| Crystal | Symmetry | Case | Theory | Remark | Defect formation energy [eV] |
|---|---|---|---|---|---|
| hexagonal K₃Cl₂Br | P-6m2 | neutral Brᵢ defect, 24-site supercell, all Δμ = 0 relative to the elemental phases | DFT (PBE) | - | 0.96 |
| rhombohedral ordered BeIr₂Ga₀.₅Al₀.₅ | R-3m | neutral V_Be defect, 32-site supercell, all Δμ = 0 relative to the elemental phases | DFT (PBEsol) | - | 2.91 |
| TiWAlC | P-3m1 | neutral C interstitial, 32-atom cell, from the pure elements | DFT-LDA | - | 1.20 |
| orthorhombic ordered InP₀.₂₅As₀.₇₅ | Amm2 | neutral V_In defect (next to 4 As), 32-site supercell, all Δμ = 0 relative to the elemental phases | DFT (PBE) | doubtful: it includes the strain energy of another functional's geometry | 2.71 |
| Sn5Si | P-3m1 | neutral Cu interstitial, 36-atom cell, Sn-rich | DFT (PBEsol) | doubtful | 0.92 |
| diamond-cubic Ge | Fd-3m | neutral F interstitial, 32-atom cell, from the pure elements | DFT (PBEsol) | - | -1.80 |
| Al3AsSb2 | P3m1 | neutral Sb vacancy (site 4 of 4), 36-atom cell, from the pure elements | DFT (PBEsol) | doubtful | 3.14 |
| trigonal ordered Hf₀.₅Ti₀.₅Se₂ | P-3m1 | neutral V_Se defect (next to 3 Ti), 24-site supercell, all Δμ = 0 relative to the elemental phases | SevenNet-l3i5 (machine-learned potential) | doubtful: it includes the strain energy of another functional's geometry | 2.02 |
| wurtzite zinc oxide | - | neutral V_Zn defect, 36-site supercell, μ_Zn at the Zn-rich limit | DFT (PBE) | doubtful: it includes the strain energy of another functional's geometry | 5.87 |
| trigonal ordered MoS₀.₂₅Se₀.₂₅Te₁.₅ | P3m1 | neutral V_Mo defect (site 2 of 4), 36-site supercell, all Δμ = 0 relative to the elemental phases | rev-vdW-DF2 | - | 3.16 |
| Hg4GaVO8 | F222 | neutral Cu interstitial, 28-atom cell, from the pure elements | DFT (PBE) | doubtful: it includes the strain energy of another functional's geometry | 1.25 |
| WMoO6 | P4mm | neutral W vacancy, 32-atom cell, from the pure elements | DFT (PBEsol) | - | 16.32 |